MACE-MPA-0 (machine-learned potential) run on Co4Pd [Immm] finished: E_f = 0.05 eV atom⁻¹
PET-OMat-S (machine-learned potential) run on AgInSeS [R3m], SL with (m, n) = (1, 1) finished: E_f = -0.34 eV atom⁻¹